Task: estimate the DD-r2SCAN result for the Y-H pair (Y_Zr–H_i) in HfZrO4 [Pc, monoclinic] (overall spin moment 1 μB when the defect charge is -1, 0 μB when it is -2, metastable arrangement when it is -1) (remark: one charge is never the lowest (negative U); the host also self-traps holes; such values missed their lab check).
Answer: emission width at 0 K (hole capture at charge -2) 0.51 eV

Q: What does HSE06 ΔSCF on r2SCAN+rVV10 geometries give for an O atom (bonded to O, and to Si of the surface; O-O 1.51 Å, O-surface Si 1.76 Å) of intact adsorbed O2 on Si0.5Ge0.5(100)-2×1 with 1 ML of Cl (one on every dimer atom) (adsorbate coverage of 0.82 per nm²) (remark: not checked against measurements; one random arrangement of the alloy; at best metastable, as a reacted form is lower; a bond of the surface opens; less sure, as electrons probably drifted into a level that the hole pulls down)?
A: The core-level O 1s binding-energy shift (relative to O bonded to 2 H in gaseous H2O) is -2.67 eV.

Q: What does HSE06 ΔSCF on r2SCAN+rVV10 geometries give for a C atom (in C5H7O2; bonded to O and 2 C; one of 2 alike) of reacted acetylacetone (enol) (split into C5H7O2 (on Si) and H (on Si)) on bare silicon (111) in the adatom and rest-atom (2×2) reconstruction (adsorbate coverage of 0.65 per nm²) (remark: the real surface's full reconstruction is left out; other products may be lower; less sure, as electrons probably drifted into a level that the hole pulls down)?
A: The core-level C 1s binding energy (from the vacuum level of the adsorbate-free surface, calibrated to one measured line) is 291.35 eV.

Q: What does LAK on r2SCAN geometries give for an O atom (neighbours Zn at 1.89 Å (which has 3 O), Zn at 2.06 Å (4 O), Zn at 2.06 Å (4 O), In at 2.25 Å (5 O); 1.57 Å from the defect) at an O vacancy (charge +2; the missing O was bonded to 1 In and 3 Zn; nearest metals Zn at 2.1 Å, Zn at 2.1 Å, In at 2.5 Å, Zn at 2.8 Å and In at 3.3 Å) in non-crystalline In-Zn oxide of metal composition In:Zn = 1:3 (remark: such values missed their lab check; a learned potential made the glass)?
A: The quadrupole coupling C_Q of ¹⁷O is -1.19 MHz and the field-gradient asymmetry η is 0.44.

Task: estimate the harmonic transition-state theory on optB88-vdW//rev-vdW-DF2 result for the decomposition of SiHCl3* to SiCl3* + H* over silicon-terminated Mo3Si(110) with preadsorbed carbon (8.9 atoms/nm²) (in-plane cell area 1.35 nm²) (remark: the same calculation in rev-vdW-DF2 missed its lab check on clean surfaces' barriers; the surface itself rearranges; an adsorbed state may be short-lived; may include a further rebuilding of the surface).
Answer: log10 of the backward rate constant in s⁻¹ (300 °C, per site at unit coverages) -2.0

Q: What does HSE06 on r2SCAN geometries give for an O atom (bonded to 2 Ga and 1 Zn; 2.84 Å from the defect) at an O vacancy (charge 0; the missing O was bonded to 2 Ga and 1 Zn; nearest metals Ga at 1.5 Å, Ga at 1.7 Å, Zn at 2.5 Å, Ga at 3.5 Å and Ga at 3.8 Å) in non-crystalline Ga-Zn oxide of metal composition Ga:Zn = 1:1 (remark: such values missed their lab check; a learned potential made the glass)?
A: The quadrupole coupling C_Q of ¹⁷O is 5.31 MHz.

Task: estimate the HSE06 result for a vacancy of P next to interstitial H in zinc-blende GaP [F-43m] (charge +1, spin 1/2, about Cs symmetry, nucleus: Ga with 3 P at 2.34 to 2.37 Å, with the most spin) (remark: this charge is never the stable one; the isotropic part lacks core polarization).
Answer: isotropic ⁶⁹Ga hyperfine coupling a 1182 MHz and axial ⁶⁹Ga hyperfine coupling b (A∥ = a + 2b) 70.6 MHz

Q: What does r2SCAN+rVV10 give for the reaction SiH2Cl2 → SiH2Cl* + Cl* (dissociative adsorption) on pristine Cu(110) surface (A = 1.08 nm² per surface cell) (remark: this method missed its lab check on barriers; a lower path may exist; other bonds change too)?
A: The reverse barrier is 1.11 eV.

Q: What does PBEsol give for interstitial Cl next to a vacancy of Ca in CaSi2 [R-3m] (remark: not checked against measurements)?
A: The formation energy relative to that of Cl's most stable site (extreme Ca-rich limit, where a native defect costs no energy) is 2.68 eV, the formation energy relative to that of Cl's most stable site (extreme Si-rich limit, where a native defect costs no energy) is 0.00 eV and the formation energy relative to that of Cl's most stable site (chemical potentials midway between their two extremes) is 0.58 eV.

Q: What does transition-state theory on PBEsol with r2SCAN+rVV10's prefactor give for an isolated Zr adatom on single-layer WS2 (remark: the same calculation in r2SCAN+rVV10 missed its lab check on barriers; a closer site of lower spin may have been missed; the adatom is metastable, as it's lower once it enters or rearranges the surface)?
A: The rate per path of hopping in the easiest direction (25 °C) is 18 s⁻¹, the rate per path of hopping in the easiest direction (100 °C) is 4300 s⁻¹, the rate per path of hopping in the easiest direction (250 °C) is 2.1e+06 s⁻¹ and the rate per path of hopping in the easiest direction (400 °C) is 6.7e+07 s⁻¹.

Task: estimate the ωB97M-V//ωB97X-D3(BJ) result for the gas-phase dissociation Pt(OH)(Me-amd)⁺ → Pt(Me-amd)⁺ + OH (Me-amd: N,N'-dimethylacetamidinato) (remark: not checked against measurements).
Answer: dissociation energy at 0 K 2.90 eV

Q: What does r2SCAN+rVV10 give for one Kr atom in methyl-terminated OSG (SiCOH) with Me/Si = 1.0 (Si22C22O33H66 cell) (static, min.-energy site, 1 cell, d(center–nearest atom) = 2.64 Å in pristine glass, min. contact d(Kr···H) = 2.80 Å) (remark: the glass is a bond-switching model)?
A: The harmonic wavenumber of the guest with the glass held still (highest mode) is 70 cm-1, the harmonic wavenumber of the guest with the glass held still (2nd highest mode) is 50 cm-1 and the harmonic wavenumber of the guest with the glass held still (3rd highest mode) is 50 cm-1.

Q: What does harmonic transition-state theory on optB88-vdW//rev-vdW-DF2 give for the reaction Ni(CH2CHCH2)(Cp)* + H* → Ni(CH2CHCH2)* + CpH* on Si-terminated NiSi2(111) precovered with 5.2 H per nm² (in-plane cell area 1.15 nm²) (remark: the same calculation in rev-vdW-DF2 missed its lab check on clean surfaces' barriers; the barrier may be too high, as the path starts above the reactants' lowest state; the barrier may be too low, as DFT didn't follow the whole path; a lower path may have been missed; DFT didn't follow the whole path; may be too fast, as any rise to the separated fragments isn't counted)?
A: The log10 of the forward rate constant in s⁻¹ (200 °C, per site at unit coverages) is 2.0, the log10 of the forward rate constant in s⁻¹ (300 °C, per site at unit coverages) is 4.0 and the log10 of the forward rate constant in s⁻¹ (400 °C, per site at unit coverages) is 5.5.

Q: What does r2SCAN+rVV10//rev-vdW-DF2 give for the reaction Rh(acac)(cod)(g) + 22 HCOOH(g) → Rh(s) + 35 CO(g) + 41/2 H2(g) + 11 H2O(g) (acac: acetylacetonate, cod: 1,5-cyclooctadiene) (remark: this method missed its lab check, putting depositions too far uphill)?
A: The electronic reaction energy is 42.74 eV, the reaction free energy with each gas at 1 bar (200 °C) is 6.89 eV, the reaction free energy with each gas at 1 bar (300 °C) is 0.71 eV and the reaction free energy with each gas at 1 bar (400 °C) is -5.48 eV.

Task: estimate the DD-PBE0 on HSE06 geometries result for the C-C pair (C_Al–C_Al) in α-Al2O3 [R-3c, rhombohedral] (charge +3, spin 1/2, about C1 symmetry, nucleus: O with 3 Al at 1.80 to 1.84 Å, 2.63 Å from the atom with the most spin).
Answer: isotropic ¹⁷O hyperfine coupling a -6.48 MHz, axial ¹⁷O hyperfine coupling b (A∥ = a + 2b) -4.29 MHz, quadrupole coupling eQVzz/h of ¹⁷O 3.82 MHz and net spin on the atom (in its Voronoi cell) 0.022 electrons

Q: What does harmonic transition-state theory on rev-vdW-DF2 give for the reaction Al(N(CH3)2)(Cp)* → Al(Cp)* + N(CH3)2* on Al/Cu-terminated θ-CuAl2(101) (remark: this method missed its lab check on barriers)?
A: The log10 of the forward rate constant in s⁻¹ (200 °C) is 8.8, the log10 of the forward rate constant in s⁻¹ (300 °C) is 9.5, the log10 of the forward rate constant in s⁻¹ (400 °C) is 10.1 and the log10 of the backward rate constant in s⁻¹ (300 °C, per site at unit coverages) is 9.5.